First-principles data

Crystal & Symmetry & Case & Theory & Remark & Result \\
\hline
gas-phase ion-pair formation e⁻ + SbH2Et → SbHEt⁺ + H⁻ + e⁻ & - & - & r2SCAN-D4//ωB97X-D3(BJ) & not checked against measurements & thermodynamic threshold energy at 0 K 9.83 eV \\
Ni at the (11-22)[1-100] symmetric tilt grain boundary in hcp Ru & - & substituting for Ru, 4.23 solute atoms per nm² & PBEsol + Landauer transport & the same calculation in r2SCAN missed its lab check on pure metals' clean boundaries; may not be converged & change in specific resistance relative to the clean grain boundary 0.11 fΩ m²; areal resistance 0.503 fΩ m²; 1 − T̄ (T̄ = mean electron transmission probability) 45.7 %; specific Landauer conductance (per unit area) 0.9075 ×10¹⁵ S/m² \\
the gas-phase dissociation GeH3F⁻ → GeH2F⁻ + H & - & - & ωB97M-V//ωB97X-D3(BJ) & not checked against measurements; the ion is at best metastable & dissociation energy (T = 0 K) 1.08 eV \\
Ga(NMe2)3 adsorbed on bare amorphous InGaZnO4 & - & 0.86 intact molecules per nm² & RPBE-D3//r2SCAN+rVV10 & not checked against measurements; the gap nearly closes, so it's sensitive to the cell and method; one small patch, and a learned potential made the glass; counts from the monomer, though the vapour can be largely dimers; a bond of the surface opens & ΔE$_{ads}$ (negative means binding) -3.57 eV \\
α-cristobalite SiO2(101) with 4.9 single silanols per nm² & - & etch step (*NH)2(*O)SiF + H2O(g) → (*NH)2SiF(OH) + *OH (H2O breaking the Si-O back bond; NH in place of two of the site's O neighbours), 1.63 nm² cell & HSE06-D3(BJ)//r2SCAN+rVV10 with a CCSD(T) cluster correction & r2SCAN+rVV10 missed its lab check on barriers & energy barrier from the adsorbed reactants to the transition state 2.16 eV; transition-state energy relative to the separated reactants 1.51 eV; reverse barrier height 1.22 eV \\
bare Cu(111) slab & - & N atom (in C3H11AlN; bonded to 3 C and Al) of reacted AlH3(NMe3) (split into C3H11AlN (on Cu) and H (on Cu)), at a coverage of 1.14/nm² & r2SCAN ΔSCF on r2SCAN+rVV10 geometries & not checked against measurements; other products may be lower & initial-state part of the N 1s shift (relative to N bonded to 3 C and Al in gaseous AlH3(NMe3), after adding the adsorbate-free surface's work function) 1.45 eV \\
bare Mo(110) & - & MoCl5 adsorbed on a full inhibitor layer of butylamine (bound by BuNH2 → C4H10N* + ½ H2; 5.9 per nm²), less one molecule per cell,, 1.54 nm² cell & r2SCAN+rVV10 & it binds more strongly between the inhibitors; the adsorbed precursor is ionized, so this holds only at about one per cell & nearest-neighbor distance from the molecule's Cl to inhibitor H 2.66 angstrom; height of the precursor Mo atom above the topmost heavy atom of the undisturbed layer 1.6 angstrom; Bader net charge of the adsorbate -0.79 e \\
β polymorph of Si$_3$N$_4$ with 4.5 NH$_2$ and 4.5 NH per nm² on its (10$\bar{1}$0) facet & - & recoil ejection of Si(NH2) from the surface, 18.95 eV center-of-mass recoil of Si(NH$_2$) along the outward normal, with its Si atom 2.23 Å below the highest atom and 3 Si-N bonds to the substrate, cell area 1.32 nm², T = 0 K, one trajectory & r2SCAN molecular dynamics & - & E$_k$ of Si(NH$_2$) normal to the surface (t = 65.93 fs) 3.00 eV; E$_k$ of Si(NH$_2$) normal to the surface (t = 79.98 fs) 2.40 eV; E$_k$ of Si(NH$_2$) normal to the surface (t = 96.18 fs) 2.11 eV \\
Ru$_2$Sc & P6$_3$/mmc & monocrystalline with (11$\bar{2}$0) top facet, current flow along [0001], zero surface specularity & r2SCAN + a Boltzmann size-effect model & not checked against measurements; its bulk resistivity comes from a calculation that missed its lab check & square-wire resistivity at 295 K and 5 nm linewidth 53.8 μΩ cm; square-wire resistivity at 295 K and 10 nm linewidth 49.3 μΩ cm; square-wire resistivity at 295 K and 20 nm linewidth 47.0 μΩ cm \\
CH$_3$F on an unpassivated Si(100) wafer surface, p(2×2) with buckled dimers & - & 0.85 intact molecules per nm² & r2SCAN+rVV10 & - & adsorbate charge state from Bader charge analysis (net charge, electron gain negative) -0.06 e; E$_{vac}$(after adsorption) − E$_{vac}$(before adsorption) -0.46 eV \\
vapor-phase elimination of atomic F from MoF$_2$(NH$_2$) to give MoF(NH$_2$) & - & - & CCSD(T)//ωB97X-D3(BJ) & not checked against measurements & BDE(0 K) 5.47 eV \\
O vacancy near the interface of amorphous HfO$_2$ on one-layer WS$_2$ & - & 3.2 Å into the amorphous HfO2 from interface 1, total charge +1, reaction: H in the O vacancy → the vacancy + H on a nearby anion & HSE06+D3(BJ) + transition-state theory with a kT/h prefactor & one path at one site in one model; not checked against measurements & log10 of the ZPE-corrected forward rate constant in s⁻¹ at 125 °C -17.3; log10 of the ZPE-corrected forward rate constant in s⁻¹ at 400 °C -4.7 \\
amorphous HfO$_2$ with 6.7×10¹⁴ OH/cm² & - & reaction Hf(NEtMe)4 → HfC12H32N4(H)* (in which the surface's O-H bond parts, with what it took from the surface in brackets; Hf(NEtMe)4 = tetrakis(ethylmethylamido)hafnium) at a full inhibitor layer of (dimethylamino)trimethylsilane (bound by SiMe3(NMe2) + H* → SiC3H9* + C2H7N; 2.5 per nm²), less one molecule per cell,, 1.19 nm² of surface per supercell & r2SCAN+rVV10 & one patch of a glass that a learned potential made & partial charge of the reacting O atom at the transition state from Bader analysis -1.34 e; partial charge of the reacting H atom at the transition state from Bader analysis 0.57 e; partial charge of the reacting Hf atom at the transition state from Bader analysis 2.39 e; partial charge of the reacting N atom at the transition state from Bader analysis -1.19 e \\
amorphous In$_2$O$_3$ (a-In$_2$O$_3$) & - & In atom (bonded to 6 O; 2.90 Å from the defect) (the lower in coupling of 2 such) at interstitial H (charge -1; as a hydroxyl; nearest metals In at 2.9 Å, In at 2.9 Å, In at 2.9 Å, In at 3.0 Å and In at 3.0 Å) & HSE06 on r2SCAN geometries & such values missed their lab check, which had only other elements; a learned potential made the glass; it may ionize in a larger cell; metals trap two of the electrons, and in HSE06 such forms are almost never as stable as charge +1; includes a lasting rearrangement of the glass & ¹¹⁵In quadrupolar coupling constant C_Q -202 MHz \\
Nb3Be2 & P4/mbm & - & HSE06 & not checked against measurements & A$_{FS}$ (sum of spin-up and spin-down) 30.9 Å⁻²; mean Fermi velocity v$_F$ 4.56 ×10⁵ m/s; density of states at the Fermi level 0.652 states/(eV atom) \\
the reaction ZnF* → Zn* + F* on Ir(111) & - & - & harmonic transition-state theory on rev-vdW-DF2 & this method missed its lab check on barriers & lg(k$_{fwd}$/s⁻¹) at 200 °C 3.1; lg(k$_{fwd}$/s⁻¹) at 300 °C 4.5; lg(k$_{fwd}$/s⁻¹) at 400 °C 5.6; base-10 logarithm of the per-site reverse rate constant in s⁻¹ at 300 °C and unit coverages 11.9 \\